Computed values

The (11$\bar{2}$0) facet of Ge2 Sb1 Ta1 (R3m) (5.5 Å thick layer) was studied in PBE, where its E$_{vac}$ − E$_F$ equals 4.3 eV.

The (11$\bar{2}$0) facet of Mo1 N2 V1 (P6$_3$/mmc) (5.6 Å thick layer) was studied in LDA, where its E$_{vac}$ − E$_F$ equals 4.3 eV.